DFT results

Compound; Space group; Method; Calculated minimum vertical band gap [eV]
KTlIn2Cl4; P2/m; hybrid DFT (HSE06); 2.698